First-principles data

Compound  Space group  Case  Method  Remark  Result
interstitial hydrogen in amorphous indium tin zinc oxide (In:Sn:Zn = 3:1:2)  -  structure 1, 145 atoms per cell, EF = EC, μ = ½E(H₂)  hybrid DFT (HSE06)  a learned potential made the glass; not checked against measurements; includes a lasting rearrangement of the glass  lowest formation energy over all sites for a hydroxyl next to two trapped electrons at charge -1 -0.04 eV
rutile SnO2  P42/mnm  interstitial H, in the lowest form on its migration path  hybrid DFT (HSE06)  not checked against measurements  relaxation volume ΔV_rel of the +1 charge state, Fermi energy at the valence band edge 2.1 Å^3; relaxation volume in charge state +1 with the Fermi level at the conduction band minimum 10.9 Å^3
non-crystalline In-Zn oxide of metal composition In:Zn = 5:1  -  In atom (bonded to 6 O; 3.88 Å from the defect) at interstitial H (charge -1; as H on metal; nearest metals In at 1.9 Å, In at 2.0 Å, In at 2.2 Å, In at 3.2 Å and Zn at 3.3 Å)  LAK on r²SCAN geometries  such values missed their lab check, which had only other elements; a learned potential made the glass; usually not the lowest form at this charge  ¹¹⁵In quadrupolar coupling constant C_Q 145 MHz
B1 MgO  -  Hᵢ defect, charge +1, atom: Mg with 1 H at 1.93 Å and 6 O at 1.97 to 2.29 Å, 1.9 Å from the defect  DFT (r2SCAN)  -  ground-state q_Bader(Mg) 1.66 e; Δq_Bader(Mg) relative to the pristine bulk -0.01 e
zinc blende AlN with Ca on 16.7% of the cation sites and Ti on 16.7% of the cation sites  -  stress-free, one quasi-random Al32Ca8Ti8N48 cell  DFT (r2SCAN)  not checked against measurements  ΔE relative to wurtzite 77.5 meV per formula unit
fluorine incorporated in place of oxygen in an amorphous oxide of In, Ga and Zn in the atomic ratio 1:2:1  -  charge -1, as a fluoride ion, with two electrons trapped near it, with F bonded to Ga at 1.97 Å, Ga at 2.22 Å, In at 2.49 Å  DFT (r2SCAN)  a learned potential made the glass; in a larger cell the conduction band may take its electrons  highest harmonic LVM wavenumber of the defect in a rigid host 351 cm⁻¹; AIM charge q(F) of that atom -0.83 e
β-Si₃N₄  -  Ba(Si) defect  DFT (r2SCAN)  -  QTAIM charge of the Ba atom with the defect in the -2 charge state 1.39 e
SiC  P6₃mc  (101̄1) cleavage, 4H polytype, cleaved between atomic layers 0.48 Å apart, giving one Si-terminated and one C-terminated surface  DFT (r2SCAN)  -  areal density of broken bonds 15.6 per nm²; longitudinal stiffness coefficient C_nnnn along the plane normal n 512 GPa
clean (110) facet of W  -  inhibitor layer of 2,2,6,6-tetramethyl-3,5-heptanedione (enol) (bound by Hthd → C11H19O2* + ½ H2), 1.48 nm² supercell, coverage of 0.7 molecules/nm²  r²SCAN+rVV10  this form may be reached only by further steps  mean surface-adsorbate C-W bond length 2.31 Å; mean surface-adsorbate O-W bond length 2.13 Å; mean Bader charge of the largest adsorbed fragment of a molecule -1.97 e; change in the surface-normal dipole moment per cell compared with the uninhibited surface, positive if its positive end is on the vacuum side 0.82 e Å
an As dangling bond (backed by two Ga and one As) near the interface of Al2O3 on As-terminated GaAs(001)  -  1.2 Å into the GaAs from interface 1, the upper As-terminated (001) face of GaAs against Al2O3, total charge +1, reaction: As-H + H in a bond of the channel → bare As + H2  hybrid DFT (HSE06)  one path at one site in one model; a route with other bond changes is lower; the bonds that change differ from those named; an end point may not be fully relaxed; not checked against measurements  E_saddle w.r.t. isolated dangling bond (q = 0) + H₂(g) + hole at the GaAs VB edge 1.59 eV
gaseous MoMe5  -  name: pentamethylmolybdenum  ωB97X-D3(BJ)  -  zero-point energy 4.860 eV
amorphous SiO₂ with 4.1 OH/nm²  -  reaction O-H* + (O)2AlCl* → (O)3Al* + HCl (later ligand exchange; following O-H* + AlCl3 → O-AlCl2* + HCl and then O-H* + O-AlCl2* → (O)2AlCl* + HCl; the grafted Al is bonded to two O and one OH of the surface), 1.45 nm² surface cell  r²SCAN+rVV10  one patch of a glass that a learned potential made  ZPE contribution to the activation energy -0.12 eV; ZPE correction to the reaction energy, with separated products as the final state -0.16 eV